Simulation summary

optB88-vdW on rev-vdW-DF2 geometries run on bare tetragonal SrTiO3(001), TiO2-ended, ordered monolayer of the thiol C10H5F17S (R-SH → RS* + H*, R = 1H,1H,2H,2H-perfluorodecyl, H* on a surface anion), surface density 1.65 molecules per nm², 1 in each cell (remark: this kind of calculation missed its lab check; such changes were mostly too negative) finished: surface-dipole contribution to the work function change on coating (vacuum-level step, no band bending) = 0.22 eV
r2SCAN+rVV10 run on Ge(111), with one H on each top Ge atom, etch step Br2(g) → Br (on a further Ge and a further Ge) + Br (on a further H), with the surface's Ge-Ge and Ge-H parted, which frees HBr (the first reaction of Br2 near the Ge-Ge back bond of (*Ge)GeBr3; once the site has reacted with 2 HBr), 1.25 nm² cell (remark: the saddle may be that of another motion) finished: ZPE correction to the activation energy from the adsorbed state = 0.01 eV, zero-point correction to the apparent activation barrier, measured from the separated reactants = 0.02 eV
HISS + transition-state theory with a kT/h prefactor run on Si dangling bond with three Si back-bonds in the near-interface region of Si(001) covered by SiO2, 0.7 Å into the Si from interface 2, total charge 0, reaction: Si-H → bare Si + H in a nearby bond (remark: one path at one site in one model; the same calculation in HSE06 missed its lab check) finished: log10(kf/s⁻¹) with zero-point energy correction at 125 °C = -19.0, log10(kf/s⁻¹) with zero-point energy correction at 400 °C = -5.7
HISS + transition-state theory with a kT/h prefactor run on regular Si-O bond near the interface of SiO2-covered polar Al0.25Ga0.75N faces, 1.4 Å into the amorphous SiO2 from interface 2, the N face, (000-1), of Al0.25Ga0.75N against SiO2, total charge 0, reaction: Si-O + H2 → Si-H + H-O (remark: one path at one site in one model; the bonds that change differ from those named; the reactants have a lower arrangement; not checked against measurements) finished: log10(kf/s⁻¹) with zero-point energy correction at 125 °C = -25.9, log10(kf/s⁻¹) with zero-point energy correction at 400 °C = -9.8
ωB97M-V//ωB97X-D3(BJ) run on reactant complex of the gas-phase oxidative addition Rh(C2H4)2(acac) + PH3 → RhH(C2H4)2(acac)(PH2), singlet; acac: acetylacetonate (remark: not checked against measurements) finished: enthalpy relative to the separated reactants at 298 K = -38.5 kJ/mol
PBE0-D3(BJ)/SMD//B3LYP-D4 run on aqueous cleavage of the Si-O bond of Si(CH2Cl)(CH3)2-OSiH3 (a cluster model of a silylated oxide or low-k film) by water, neat H₂O, associative path, 3 added explicit H₂O (remark: this method missed its lab check) finished: Gibbs free energy barrier at 25 °C (largest rise from the reactants or any preceding minimum) = 129.7 kJ/mol, log₁₀(k_TST/s⁻¹) per bond (pure H₂O, 25 °C) = -9.9
DFT-r2SCAN run on amorphous In-Zn oxide (In:Zn = 2:1), In atom (bonded to 5 O; 3.22 Å from the defect) at an O vacancy with one H 2.8 Å away (charge -1; as H on metal; the missing O was bonded to 3 In; the metals nearest to the vacant site are In at 1.4 Å, Zn at 2.0 Å, Zn at 2.4 Å, In at 2.5 Å and Zn at 3.2 Å) (remark: such values missed their lab check, which had only other elements; a learned potential made the glass; the structure isn't a minimum in HSE06; it may ionize in a larger cell; metals trap two of the electrons, and in HSE06 such forms are almost never as stable as charge +1) finished: ¹¹⁵In nuclear quadrupole coupling constant (C_Q) = -157 MHz, electric field gradient asymmetry parameter = 0.29
RPBE-D3//r2SCAN+rVV10 run on O2 on 4H-SiC(000-1) terminated by one H atom per surface C atom, coverage 1.02 × 10¹⁴ cm⁻², molecular state (remark: not checked against measurements; the gap nearly closes, so it's sensitive to the cell and method; at best metastable, as a reacted form is lower in r2SCAN+rVV10) finished: adsorption energy (negative if bound) = -0.12 eV
binary-encounter-Bethe (BEB) theory on G0W0 levels//ωB97X-D3(BJ) run on gaseous SiMe3(Me-amd), name: (N,N'-dimethylacetamidinato)trimethylsilane (remark: not checked against measurements) finished: total ionization cross section at an incident electron energy of 70 eV = 29.4 Å², total ionization cross section at an incident electron energy of 100 eV = 28.4 Å², total ionization cross section at an incident electron energy of 200 eV = 22.2 Å², total ionization cross section at an incident electron energy of 500 eV = 12.9 Å², total ionization cross section at an incident electron energy of 1000 eV = 7.77 Å²
r2SCAN+rVV10 run on glassy GeS2, reaction Ge-S + H2 → Ge-H + H-S of one molecule with one Ge-S bond, in the transition state of attack at Ge bonded to 4 S, leaving S bonded to 3 Ge at 76° and 81° to the reacting bond, a single 2.33 Å bond selected for low TS energy (remark: a learned potential made the glass; a higher saddle may lie on the way) finished: Bader charge on Ge at the site of attack = 1.38 e, Bader charge on the leaving S atom = -0.72 e, partial charge (Bader) on the attacking H of the molecule = -0.17 e, net Bader charge on the transferring H = 0.17 e
PBE0-D3(BJ)//ωB97X-D3(BJ) run on protonolysis reaction AlH(CH3)2(g) + PH3(g) → AlH(CH3)(PH2)(g) + CH4(g) (remark: the same calculation in ωB97M-V missed its lab check on activation energies) finished: enthalpy barrier at 298 K with respect to the free reactants on the singlet potential energy surface = 61.9 kJ/mol
DFT-r2SCAN run on non-crystalline In-Ga oxide of metal composition In:Ga = 1:1, O atom (bonded to 1 In and 2 Ga; 2.75 Å from the defect) at interstitial H (charge +1; as a hydroxyl; nearest metals Ga at 2.4 Å, Ga at 2.4 Å, In at 2.8 Å, In at 2.9 Å and Ga at 3.0 Å) (remark: not checked against measurements; a learned potential made the glass; includes a lasting rearrangement of the glass; without the cell's charged background, about 0.2 eV higher per unit of positive charge; with the core hole its sign may differ) finished: initial-state O 1s binding energy relative to the average for oxygen in the defect-free film = 0.13 eV, initial-state O 1s core-level binding energy shift relative to the same atom in the defect-free structure = 0.03 eV
ωB97M-V//ωB97X-D3(BJ) run on ligand exchange between ReF6 and SiH3N(CH3)2 to give Re(N(CH3)2)F5 and SiH3F in the gas phase (remark: not checked against measurements; strong spin-orbit coupling is left out) finished: ΔH of reaction at 298 K = -155.5 kJ/mol, Gibbs free energy of reaction at 100 °C and 1 bar = -153.7 kJ/mol, Gibbs free energy of reaction at 200 °C and 1 bar = -152.4 kJ/mol, Gibbs free energy of reaction at 300 °C and 1 bar = -150.9 kJ/mol, Gibbs free energy of reaction at 400 °C and 1 bar = -149.3 kJ/mol
rev-vdW-DF2 run on α-cristobalite SiO2(101) surface with 4.9 single silanol groups per nm², band of the Si-O stretch of OH bonded to Si (mixed with the motion of the slab's own bonds; the higher in wavenumber of 2 such; 2 modes per cell) at the reacting site after the step O-H* + Mo(NtBu)2(NMe2)2 → O-Mo(NtBu)2(NMe2)* + HNMe2, supercell cross-section 1.6 nm² (remark: the product may have lower forms) finished: mean internuclear distance r of the bonds taking part in the stretch = 1.633 Å
DD-r2SCAN + one-dimensional multiphonon theory with HSE06 coupling run on InGaZnO4 (P2/m), Sn on In's site next to a vacancy of Zn, with its cations ordered, on the In site with 6 O neighbours at a mean 2.19 Å, net spin 1 μB at charge 0 and 0 μB at charge -1 (remark: one charge is never the lowest (negative U); the carrier changes its orbital on the way; from an extrapolated curve; near or past the s-wave limit, so it only shows fast capture; such values missed their lab check badly, and real capture can be far faster) finished: hole capture cross-section σp at 300 K via direct multiphonon emission, defect charge q = -1 before capture = 5.2e-14 cm²
DFT-r2SCAN run on O vacancy–NH complex near the amorphous SiO2/amorphous InGaZnO4 interface (model 2), at a depth of 1.3 Å in amorphous InGaZnO4 from interface 2 (remark: one site in one model; shallow levels aren't counted; the passivant doesn't stay bonded at the defect; the defect moves or rebonds away from this site; includes a wider rearrangement of the stack; a more oxidized form may be more stable) finished: thermodynamically stable charge state with EF at the valence band maximum of amorphous InGaZnO4 = 6 e